clean α-Al2O3(0001), surface Al atom (bonded to 3 O, and to O of the adsorbate; 0.2 Å above the adsorbate-free surface's top heavy atom; one of 3 alike) beside intact adsorbed dicobalt hexacarbonyl tert-butylacetylene, at a coverage of 0.73/nm² by PBEsol ΔSCF on r2SCAN+rVV10 geometries (remark: its lab check passed, but had no case like this; its calibration, in a metal, may not carry over; a bond of the surface opens) → core-level Al 2p3/2 binding energy (from the vacuum level of the adsorbate-free surface, calibrated to one measured line) 78.75 eV
pristine Al(111), surface Al atom (bonded to 5 Al, and to O and N of the adsorbate; 0.4 Å above the adsorbate-free surface's top heavy atom) beside intact adsorbed N2O, at a coverage of 0.91/nm² by RPBE ΔSCF on r2SCAN+rVV10 geometries (remark: its lab check passed, but had no case like this; at best metastable, as a reacted form is lower) → core-level Al 2p3/2 binding energy (from the Fermi level, calibrated to one measured line) 73.15 eV, core-level Al 2p3/2 binding-energy shift (relative to the substrate's own line) 0.51 eV